Q: What does r²SCAN give for HfZrN (space group P-3m1)?
A: The bulk elastic modulus is 172 GPa.

Q: What does r²SCAN give for CaBeO2 (calcium beryllium oxide) (space group P3121)?
A: The total magnetic moment per atom is 0.00 μ_B/atom.

Measurements on Cu2CdSnS4 (stannite, I-42m) find a band gap of 1.29 eV (direct). Measurements on Cu2CdSnS4 (tetragonal, I-42m) find a band gap of 1.38 eV.
Q: What does HSE06 give for Cu2CdSnS4 (space group Pmn21)?
A: The calculated smallest direct gap is 1.14 eV and the calculated SOC-corrected band gap is 1.13 eV.

Task: estimate the r²SCAN+rVV10 result for intermetallic Hg7Tl5 (space group C2/m).
Answer: ΔH_f -0.02 eV atom⁻¹

Task: estimate the HSE06+D3 result for Cu2GeHgSe2Te2 (space group C2).
Answer: ΔH_f -0.23 eV atom⁻¹

Q: What does r²SCAN give for the intermetallic Co2Ga3 (02-21) surface (space group P-3m1)?
A: The electron work function is 4.41 eV.

Q: What does r²SCANh give for CaHg8Zn7O16 (calcium mercury zinc oxide) (space group C2/m)?
A: The calculated energy band gap is 2.17 eV.

Q: What does r²SCAN give for AsCu2KS3 (space group P-1)?
A: The total magnetic moment per atom is 0.00 μ_B/atom.

Q: What does HSE06 give for SrZnF4 (space group I41/a)?
A: The calculated energy band gap is 7.68 eV.

Task: estimate the HSE06 result for In2SnS4 (indium tin sulfide) (space group C2/m).
Answer: calculated energy band gap 0.84 eV

Q: What does RPBE give for the GePb4S4Te (11-20) surface (space group R3m) (remark: relaxed again to a volume 10% larger than its try's)?
A: The RPBE-calculated adsorption energy E_ads for OH is 0.49 eV.

Task: estimate the r²SCAN result for triclinic NbO3Rb.
Answer: ΔH_f -2.73 eV atom⁻¹

Q: What does r²SCAN give for Na6Sr18FeRu5O36 (space group P-3) (remark: the magnetic order is undecided)?
A: The largest atomic magnetic moment is 2.46 μ_B, the saturation magnetisation μ_0M_s is 0.00 T and the energy by which FM order is favored over the best competing order is -18 meV per magnetic atom.

Task: estimate the the study of adsorption in HSE06 (starting from r²SCAN's structures) result for the (010) surface of BaTiO3 (space group Amm2).
Answer: HSE06-calculated oxygen adsorption energy ΔE_O 2.99 eV

Task: estimate the r²SCAN result for the (11-20) surface of Ta3Se4 (tantalum selenide) (space group P63/m).
Answer: surface energy σ 0.71 J/m^2

Experiment gives Sr2MgWO6 (I4/m) an optical gap of 3.6 eV (onset of absorption, approximate).
Q: What does HSE06 give for Sr2MgWO6 (space group C2/m)?
A: The calculated smallest direct gap is 4.49 eV.

Task: estimate the TASK result for normal spinel Ga2MgO4.
Answer: calculated difference between the minimum direct gap and the fundamental gap with the TASK functional 0.00 eV

Task: estimate the r²SCAN result for Ta3C (tantalum carbide) (space group R-3m).
Answer: shear modulus 53 GPa and elastic modulus 147 GPa

Q: What does r²SCAN give for intermetallic PrMg2Ni8Pd (space group R-3m)?
A: The volumetric mass density is 7.64 g/cm3, the ΔE vs. competing phases is 48 meV per atom and the DOS at E_F is 0.64 per eV per atom.

Q: What does r²SCAN give for O6Sb2W (space group P-1)?
A: The bulk elastic modulus is 54 GPa.

Task: estimate the r²SCAN result for intermetallic HfAuGa (space group P-6m2).
Answer: volumetric mass density 13.60 g/cm3, ΔE vs. competing phases 12 meV per atom, cohesive energy 4.78 eV atom⁻¹ and DOS at E_F 0.29 per eV per atom

Task: estimate the a hydrogen-like model (on r²SCAN's band mass) result for substitutional Pb on the S site in tetragonal In2S3 (remark: a hydrogen-like estimate).
Answer: defect donor level below the conduction band edge 0.02 eV

Q: What does r²SCAN+U give for BaY7Mo8F48 (barium yttrium molybdenum fluoride) (space group R-3)?
A: The mean atomic volume is 17.2 Å³ per atom.

Q: What does r²SCAN give for AsFeS (space group P21/c)?
A: The ΔH_f is -0.36 eV atom⁻¹.

Q: What does r²SCAN give for Ni6ZnSb (nickel zinc antimonide) (space group P-6m2)?
A: The volumetric mass density is 9.49 g/cm3, the ΔE vs. competing phases is 24 meV per atom, the cohesive energy is 4.10 eV atom⁻¹ and the DOS at E_F is 0.63 per eV per atom.

Q: What does r²SCAN+rVV10 give for Bi2ZnO4 (space group C2/m)?
A: The volumetric mass density is 8.83 g/cm3, the ΔE vs. competing phases is 57 meV per atom and the cohesive energy is 3.98 eV atom⁻¹.

Q: What does r²SCAN give for Zn15PdO16 (space group P1)?
A: The shear modulus is 37 GPa and the elastic modulus is 102 GPa.

Q: What does HSE06, as a correction to r²SCAN+rVV10 give for the (010) surface of K2(BF4)F2 (space group Cm)?
A: The ionisation energy calculated with HSE06 is 9.72 eV and the HSE06 electron affinity of the most stable surface is 5.06 eV.

Q: What does HSE06 give for Ca3MoO6 (calcium molybdenum oxide) (space group P21/c)?
A: The ΔH_f is -2.71 eV atom⁻¹.

Q: What does r²SCAN give for intermetallic LiPt (space group P-6m2)?
A: The total magnetic moment per atom is 0.00 μ_B/atom.

Q: What does r²SCAN give for ThNbC2 (thorium niobium carbide) (space group R-3m)?
A: The ΔH_f is -0.42 eV atom⁻¹.

Task: estimate the r²SCAN result for the (112) surface of Co6GeSi (space group P4/mmm).
Answer: electron work function 4.89 eV